[rev-vdW-DF2] a 3-atom Re cluster on a free monolayer of MoS2, with one top S in 16 missing, lowest form found, unreacted with the surface (remark: the same calculation in r2SCAN+rVV10 missed its lab check; rests on an intact structure that is metastable against reacting with the surface; the flat form isn't level): excess energy per atom relative to the bulk metal = 3.15 eV, average binding energy per atom of the supported cluster, free-atom reference (positive = bound) = 4.93 eV